First-principles data

CuO in P4₂/mmc, (101) surface plane, 10.1 Å film
functional: PBE+D3(BJ)
work function: 5.42 eV
observed: CuO (tenorite, C2/c): work function = 5.3 eV

ordered Na₀.₂₅Li₀.₇₅NbN₂ in R3̄m
functional: MACE-MPA-0 (machine-learned potential)
shear modulus (Hill average): 83.96 GPa
Young's modulus (Hill average): 207.9 GPa
elastic constant C11: 377.0 GPa
elastic constant C12: 108.5 GPa
elastic constant C13: 43.36 GPa
elastic constant C33: 166.2 GPa

Mg14ZnAl in Amm2, neutral Mg vacancy (site 3 of 7), 32-atom cell, from the pure elements
functional: MACE-MPA-0 (machine-learned potential)
defect formation energy: 0.71 eV

MgMn in Pm3̄m
functional: r2SCAN
density of states within about 0.4 eV of the Fermi level: 0.386 states/eV per atom
largest spin moment on one atom: 4.085 μB

theta-Al₂Cu, (101) surface plane, 5.6 Å film
functional: PBEsol
mean distance to the nearest neighbour: 2.467 Å
distance between the film's outermost nuclei: 4.224 Å
shortest distance between two atoms: 2.414 Å

GeSSe in P3m1, two-dimensional structure, 1 layer
functional: r2SCAN
remark: doubtful
electron affinity: 5.53 eV

ordered In₀.₂Ga₀.₈As in I4̄, (100) surface plane, 4.6 Å film
functional: PBEsol
surface energy: 1.00 J/m²

GaAs, (110) surface slab, about 10 Å thick, with Sb for the outermost As
functional: PBE+D3
electron affinity: 4.10 eV